Computed values

| Compound | Space group | Case | Functional | Result |
|---|---|---|---|---|
| HfNb2CN2 | P-3m1 | - | r2SCAN | basal-plane ρλ 7.493 10⁻¹⁶ Ω m²; ρλ figure of merit for c-axis transport 10.02 10⁻¹⁶ Ω m²; isotropic Poisson ratio (VRH) 0.249; polycrystalline longitudinal sound velocity 7.111 km/s; transverse acoustic velocity v_T in polycrystalline form 4.114 km/s; θ_D from elastic constants 606.2 K |
| delta-TiH2 | Fm-3m | -1.5% biaxial strain in the (001) plane | r2SCAN | basal-plane ρλ 13.82 10⁻¹⁶ Ω m²; ρλ figure of merit for c-axis transport 13.94 10⁻¹⁶ Ω m²; average in-plane stress (σ_xx + σ_yy)/2 (tensile > 0) 1.228 GPa |